formula & symmetry & case & theory & remark & result \\
\hline
AlPd$_{5}$ & Pnma & - & r2SCAN+rVV10//rev-vdW-DF2 & not checked against measurements; counts from a falsely ferromagnetic state of an element & Gibbs energy of formation, harmonic approximation, 200 °C -0.455 eV atom⁻¹; Gibbs energy of formation, harmonic approximation, 300 °C -0.455 eV atom⁻¹; Gibbs energy of formation, harmonic approximation, 400 °C -0.455 eV atom⁻¹ \\
*C$_{2}$H$_{5}$ → *CH$_{3}$CH + *H on t-MoSi$_{2}$(112) (tetragonal phase, Si-terminated) & - & - & optB88-vdW//rev-vdW-DF2 & not checked against measurements & reaction energy for separately adsorbed reactants and products 0.43 eV \\
CH$_{3}$CNH adsorbed on the Rh(111) surface & - & - & rev-vdW-DF2 & this method missed its lab check & ΔE$_{form}$ with CH$_{4}$, NH$_{3}$ and H$_{2}$ gases as the energy reference 1.25 eV \\
NH$_{2}$ adlayer/C49-TiSi$_{2}$(021) (Si-terminated, a < c < b) & - & surface cell area 1.36 nm² & rev-vdW-DF2 & not checked against measurements; the surface itself rearranges; may be far too high, as forms that rebuild the surface were set aside & mean formation energy per adsorbate at 16.2 per nm², against NH$_{3}$(g) and H$_{2}$(g) -0.20 eV \\
La2Ni2In & P4/mbm & r2SCAN structure & PBEsol + Boltzmann transport with a constant relaxation time & the same calculation in r2SCAN missed its lab check on Hall coefficients for a constant mean free path; the mean Hall coefficient's sign depends on the scattering that is assumed & ordinary Hall coefficient for B ∥ a and ω$_{cτ}$ ≪ 1 at 295 K (R$_{H}$ < 0 for electrons) -0.640 ×10⁻¹⁰ m³/C; R$_{H}$ (ordinary, B → 0, B ∥ c, T = 295 K, negative if electron-like) -0.868 ×10⁻¹⁰ m³/C; direction-averaged ordinary low-field Hall coefficient R$_{H}$ at 295 K (negative for electrons) -0.716 ×10⁻¹⁰ m³/C \\
parallel bilayer of H-MoTe2 midway between AbA BcB and AbA CaC stacking & - & compressed along the stacking direction at 2 GPa, stacking written bottom first, anions in caps & r2SCAN+rVV10 & not checked against measurements & ΔH relative to AbA BcB 35.78 meV per unit cell; spacing of the atomic planes bounding the van der Waals gap 3.427 Å \\
bare α-Al2O3(0001) & - & surface Al atom (bonded to 3 O, and to F of the adsorbate; 0.4 Å above the adsorbate-free surface's top heavy atom) beside intact adsorbed BF3, coverage 0.73 per nm² & PBEsol ΔSCF on r2SCAN+rVV10 geometries & its lab check passed, but had no case like this; partly dissociated, with a bond stretched by over 18%; its calibration, in a metal, may not carry over & Al 2p3/2 BE (vs. E$_{vac}$ of the adsorbate-free surface, one-point calibration to experiment) 79.11 eV \\
GeS$_{2}$ in non-crystalline form & - & reaction Ge-S + HF → Ge-F + H-S of one molecule with one Ge-S bond, for one 2.14 Å Ge–S bond selected for low product energy, attacked Ge coordinated by 3 S, leaving S by 2 Ge, Ge–S–Ge angle 100° & PBE0-D3(BJ) on r2SCAN+rVV10 geometries & the same calculation in r2SCAN+rVV10 missed its lab check on reaction energies; a learned potential made the glass; the molecule splits at another bond first; the attacked bond doesn't fully break & E(product) − E(empty glass) − E(free molecule) -0.70 eV \\
gas-phase dissociative electron attachment e⁻ + Si(NH2)(OMe)3 → Si(OMe)3⁻ + NH2 & - & - & B2GP-PLYP-D3(BJ)//ωB97X-D3(BJ) & not checked against measurements & thermochemical threshold at 0 K 3.57 eV \\
nickel monosilicide (NiSi) & Pnma & S$_\text{i}$ center, most stable site, S takes a site of Ni and pushes that atom out, S next to 2 Ni and 4 Si, host Ni displaced off the lattice sites & r2SCAN & - & lowest of the three local vibrational mode energies of S (host atoms fixed) 25 meV; second-lowest of the three local vibrational mode energies of S (host atoms fixed) 42 meV; highest vibrational mode energy ħω of S (host atoms fixed) 44 meV \\
amorphous Si$_{2}$N$_{2}$O surface with 1.7 NH$_{2}$/nm², 3.4 OH/nm² and 3.4 NH/nm² & - & etch step (*NH)2(*O)Si(OH) + HF(g) + HF(g) → (*NH)2(*O)SiF + HF(g) + H2O(g) (HF replacing OH, with a second HF as the proton's relay), attack on the 1.62 Å bond of the Si with pre-reaction bonds to O (1.62, 1.66 Å) and N (1.70, 1.73 Å), in a cell of 1.18 nm² & r2SCAN+rVV10 & one patch of a glass that a learned potential made; one site of one small amorphous model; the surface is metastable, as it has a lower form & E$_{HOMO}$ − E$_{vac}$ of the slab before reaction -5.58 eV; E$_{LUMO}$ (slab, before reaction, vs. vacuum) -1.15 eV \\
gaseous ZrF4(C2H4) & - & name: (ethylene)tetrafluorozirconium & r2SCAN-D4//ωB97X-D3(BJ) & not checked against measurements & vertical ionization energy 11.27 eV; adiabatic ionization energy (AIE) with the cation as a loose complex of fragments 9.97 eV; electron affinity E(optimized neutral) − E(optimized anion) 1.27 eV; vertical detachment energy (VDE) of the anion 2.66 eV \\
clean RuAl(110) surface & - & surface Ru atom (bonded to 6 Al and 4 Ru, and to 2 C of the adsorbate; 0.2 Å above the adsorbate-free surface's top heavy atom) beside intact adsorbed tricarbonyl(2,3-dimethylbutadiene)ruthenium, surface coverage 1.00 nm⁻² & PBEsol ΔSCF on r2SCAN+rVV10 geometries & its lab check passed, but had no case like this; its calibration, in a metal, may not carry over; at best metastable, as a reacted form is lower & BE(Ru 3d5/2) relative to the Fermi edge with single-line experimental calibration 279.24 eV \\
cobalt (Co) & P6$_{3}$/mmc & decohesion at a (0001) layer of nickel atoms substituting for cobalt, Ni coverage 4.78 atoms nm⁻² or 1 per 4 primitive 1×1 cells, no net cell charge, cleavage through a 1.98 Å interlayer gap & r2SCAN on rescaled PBEsol geometries & the same calculation in PBEsol missed its lab check & change in relaxed work of separation per Ni atom (bulk-to-surface segregation energy, negative if embrittling) 0.01 eV; change in relaxed work of separation ΔW$_{sep}$/W$_{sep}$,0 relative to the pure crystal 0.2 % \\
the gas-phase reaction Si(CH3)3(NHSi(CH3)3) + Si(O)(OSiH3)3 → Si(CH2)(CH3)2(NHSi(CH3)3) + Si(OH)(OSiH3)3 & - & second reactant: a molecular model of a non-bridging oxygen, which is an Si-O radical; surface modeled: silica & transition-state theory with Eckart tunneling on ωB97M-V//ωB97X-D3(BJ) & not checked against measurements; overstated, as the saddle lies below the reactants & log10 of the bimolecular rate constant in cm³/(molecule·s) at 100 °C (high-pressure limit) -14.7; log10 of the bimolecular rate constant in cm³/(molecule·s) at 200 °C (high-pressure limit) -15.4; log10 of the bimolecular rate constant in cm³/(molecule·s) at 300 °C (high-pressure limit) -15.8; log10 of the bimolecular rate constant in cm³/(molecule·s) at 400 °C (high-pressure limit) -16.1 \\
second transition state in the aqueous oxidation of the Si-Si bond of SiH2-SiH2 in the ring SiH2(SiH2)5 (a cluster model of amorphous silicon) by HO2⁻ & - & 3 further explicit waters, etchant at 1 mol/L, multistep oxidation; at this point: Si-O forms, Si-Si breaks, O-O breaks and H transfer & B3LYP-D4/C-PCM & - & length of the Si–Si bond to the leaving group 2.512 Å; abs(ν$_{imag}$) 390 cm^-1 \\
tetragonal (P42/nmc) Hf0.75Zr0.25O2 with Sr on 3.12% of the cation sites and compensating vacancies on 1.56% of the O sites & - & stress-free, one quasi-random Hf23Zr8SrO63 cell & r2SCAN+rVV10 & not checked against measurements; the tetragonal cell is distorted, and is tetragonal only on average & average high-frequency dielectric constant ε$_{∞}$ 4.80 \\
MoHF$_{3}$⁻ formation by electron attachment to gas-phase MoHF$_{4}$ with loss of a neutral fluorine atom & - & - & CCSD(T)//ωB97X-D3(BJ) & not checked against measurements & thermochemical threshold at 0 K 2.33 eV \\
amorphous Ga-Zn oxide (Ga:Zn = 1:5) & - & O atom (bonded to 2 Ga and 1 Zn; 2.74 Å from the defect) at an O vacancy (charge 0; the missing O was bonded to 1 Ga and 2 Zn; nearest metals Ga at 1.6 Å, Zn at 1.6 Å, Zn at 1.7 Å, Zn at 3.2 Å and Ga at 3.3 Å) & HSE06 on r2SCAN geometries & such values missed their lab check; a learned potential made the glass & oxygen-17 quadrupolar coupling C_Q 5.80 MHz \\
gaseous La(OMe)3 & - & name: trimethoxolanthanum & binary-encounter-Bethe (BEB) theory on Hartree-Fock orbitals with an ωB97M-V threshold & not checked against measurements; Hartree-Fock's electronic state may differ from DFT's & maximum total EI cross section 18.5 Å²; peak position of the electron-impact ionization cross section 82 eV \\
copper dialuminide (CuAl$_{2}$) & I4/mcm & Na$_\text{Cu}$ center & RPBE on r2SCAN geometries & not checked against measurements & Na impurity formation energy, referenced to bulk Na and bulk Cu 2.87 eV \\
TiCl$_{4}$* + AlI$_{2}$* ⟶ AlClI$_{2}$* + TiCl$_{3}$* step at the Al-terminated γ-TiAl (110) slab & - & - & RPBE//rev-vdW-DF2 & further bonds break past the saddle & barrier height from the separately adsorbed reactants 0.54 eV \\
CF$_{4}$ adsorbed on OH-terminated amorphous InGaZnO$_{4}$ (6.9 OH nm⁻²) & - & molecular adsorption, coverage 0.86 nm⁻² & r2SCAN+rVV10 & one small patch, and a learned potential made the glass; the surface is metastable, as it has a lower form & E$_{def}$,surf 0.00 eV; deformation energy of the adsorbate 0.01 eV; interaction energy of adsorbate and substrate frozen in their adsorbed geometries -0.36 eV; nonlocal correlation contribution to the adsorption energy (dispersion) -0.21 eV; change in zero-point energy upon adsorption 0.01 eV; highest normal-mode wavenumber of the adsorbate in the harmonic approximation 1262 cm^-1 \\
O-adsorbed Al(100) (θ = 25.1 O/nm², initially adsorbate-free surface) & - & removal of one surface atom as Al(g), 1.27 nm² surface cell & r2SCAN+rVV10 & not checked against measurements; a rebuilt layer, which a real surface needn't reach; an upper bound & removal energy of the most easily removed site found, with surface species providing any ligands 4.79 eV \\
Rh$_{2}$YSi$_{2}$ & I4/mmm & (111) single crystal, in-plane transport perpendicular to [1$\bar{1}$0], fully diffuse surface scattering (p = 0) & r2SCAN + a Boltzmann size-effect model & not checked against measurements; its bulk resistivity comes from a calculation that missed its lab check & 295 K resistivity of a square nanowire, 5 nm × 5 nm cross-section 31.7 μΩ·cm; 295 K resistivity of a square nanowire, 10 nm × 10 nm cross-section 22.3 μΩ·cm; 295 K resistivity of a square nanowire, 20 nm × 20 nm cross-section 17.5 μΩ·cm \\
zinc(II) oxide (ZnO) & - & Ga$_\text{Zn}$ center, charge-state-specific ground-state geometry & DD-r2SCAN & not checked against measurements & Ω$_{rel}$ for q = +1 with E$_{F}$ at the valence-band maximum 0.9 Å3; relaxation volume (charge state +1, electron reservoir at the CBM) 3.4 Å3; change in formation energy per unit tensile biaxial strain in the (001) plane for charge state +1 with the Fermi level at the valence band maximum -23 meV/%; formation energy change per unit tensile strain under [100] uniaxial stress, q = +1, E$_{F}$ at the valence band maximum -6 meV/% \\
O-enriched TiN(001)/monoclinic HfO$_{2}$(010)/TiN(001) heterostructure (O excess of 7.5 nm⁻²) & - & mean line of the regular Hf atoms 3 to 5.5 Å from the metal in the monoclinic HfO2(010) in a stack & r2SCAN ΔSCF & one small model of the interface; the oxide's binding energies are probably too high & Hf 4f chemical shift with respect to HfF$_{4}$ vapour (solid's binding energy from the Fermi level, vapour's from the vacuum level) -8.72 eV \\
SiHN(CH$_{3}$)$_{2}$* on Si-terminated PtSi(011) (setting with b < a < c) & - & - & optB88-vdW//rev-vdW-DF2 & the same calculation in rev-vdW-DF2 missed its lab check & energy of formation from CH$_{4}$(g), NH$_{3}$(g), SiH$_{4}$(g) and H$_{2}$(g) 0.16 eV \\
the reaction C6H6* → cyclo[CCHCHCHCHCH]* + H* on Ru(10-15) & - & - & rev-vdW-DF2 & - & d(C–H) at the transition state for the bond being cleaved 1.51 Å; imaginary frequency of the transition state (magnitude, rigid slab) 805 cm^-1; net atomic Bader charges summed over the adsorbate in the transition state -0.61 e; zero-point energy correction to the forward activation energy -0.18 eV \\
C & Fd-3m & In on C's site, charge -1, no free-carrier scattering & HSE06 (partly with r2SCAN force constants) + T-matrix and Boltzmann transport & the same calculation in r2SCAN missed its lab check on dopants that give free carriers; from a small supercell, whose images affect the defect strongly & defect density threshold for 10% suppression of κ$_{ph}$ at T = 300 K 1.1e+18 per cm³; defect density threshold for 50% suppression of κ$_{ph}$ at T = 300 K 1.7e+19 per cm³ \\
Pb$_{6}$Rh$_{3}$Ba & Cmcm & DFT-r2SCAN optimised structure, c$_{0}$ < a$_{0}$ < b$_{0}$ & r2SCAN + Boltzmann transport with a constant mean free path & not checked against measurements & Δρ$_{⊥}$/ρ$_{0}$ (orbital, averaged over three axes, Bλ = 100 T·nm) 4.6 %; Δρ$_{⊥}$/ρ$_{0}$ (orbital, averaged over three axes, Bλ = 1000 T·nm) 110 %; relative resistivity change from orbital motion in a longitudinal magnetic field, averaged over three axes at Bℓ = 100 T nm 2.1 %; relative resistivity change from orbital motion in a longitudinal magnetic field, averaged over three axes at Bℓ = 1000 T nm 24 % \\
five-coordinate site of α-AlF$_{3}$(01$\bar{1}$2) & - & reaction Al* + 3 F* + Al(CH3)3(g) → Al vacancy + AlF2(CH3)(g) + AlF(CH3)2(g) at a top Al atom (originally bonded to 5 F), 1.92 nm² surface cell & ωB97M-V//r2SCAN+rVV10 & r2SCAN+rVV10 missed its lab check on which materials etch & overall reaction energy per atom removed 5.04 eV \\